1. ZrPd7 in I4/mmm: r2SCAN B_0 180 GPa
2. ScMgGa2 in P4/mmm: r2SCAN B_0 74 GPa
3. LaMg4Co in Pmma: r2SCAN B_0 43 GPa
4. Sr2PdAu3Al4 in P-4m2: r2SCAN B_0 83 GPa
5. Ba3SiO5 in I4/mcm: r2SCAN B_0 83 GPa
6. CoFe3Sb2(PO4)6 in R3: r²SCAN+U B_0 56 GPa
7. La3YSb2 in Immm: r²SCAN+rVV10 B_0 56 GPa
8. ScNiRuZn in Pmmm: r2SCAN B_0 156 GPa
9. AlB2-type ThAl2: r2SCAN B_0 91 GPa
10. PdPtAgAl in P4mm: r2SCAN B_0 161 GPa
11. TaPd2Te3 in P21/m: r²SCAN+rVV10 B_0 37 GPa
12. Ti2Ni3In2 in R-3m: r2SCAN B_0 124 GPa
13. Zr2Pd4Cu3 in C2/m: r2SCAN B_0 166 GPa
14. ZrTiCu2Ge4 in P4mm: r2SCAN B_0 126 GPa
15. BiScO3 in R3m: r2SCAN B_0 91 GPa
16. SrLa5Ag6 in Cmmm: r2SCAN B_0 51 GPa
17. monoclinic Na3Fe2(PO4)3 in C2/c: r²SCAN+U B_0 107 GPa
18. Cu4O(AsO4)2 in P-1: r2SCAN B_0 75 GPa
19. monazite-type CaSeO4: r2SCAN B_0 70 GPa
20. LaYAu in Amm2: r2SCAN B_0 56 GPa
21. Ca2BiVO6 in Cmc21: r2SCAN B_0 69 GPa
22. Sr3MgIn in Cmcm: r2SCAN B_0 20 GPa
23. RbMnP in P4/nmm: r²SCAN+rVV10 B_0 29 GPa
24. CeRh3B2 in P6/mmm: r2SCAN B_0 220 GPa